When InNi₂Mg [P4/mmm] is calculated with HSE06 (remark: without LO-TO splitting), the highest zone-center phonon is 283 cm-1.
We ran PBEsol on Zn₄BeMgS₆ [P3m1] and found that its volume is 18.9 Å³/atom.
When Zn₂Mg₂SSe₃ [P3m1] (+1% strain applied along the [112̄0] axis) is calculated with r2SCAN+D3(BJ)-ATM, the energy relative to the unstrained cell is 0.447 meV/atom and the uniaxial stress, positive in tension is 0.609 GPa.
When WC-type NbN [P6̄m2] (-3% strain applied along the [112̄0] axis) is calculated with r2SCAN, the mean transverse strain is 0.641 %.
We ran PBEsol+DMFT on Zr2VCr [R-3m] (on the lattice of Zr2VMo) and found that its largest lasting moment of a d shell in the paramagnet is 2.286 μB and its largest instantaneous moment of a d shell is 2.896 μB.
We ran PET-OMat-S (machine-learned potential) on AgCuSrGeS₃Se [P1] (remark: without LO-TO splitting) and found that its highest zone-center phonon is 367 cm-1.
When Si2CGe [P63mc] is calculated with LDA (remark: without LO-TO splitting), the highest zone-center phonon is 726 cm-1.
We ran r2SCANh on ZnHgSSe [R3m] and found that its computed smallest direct gap is 0.684 eV.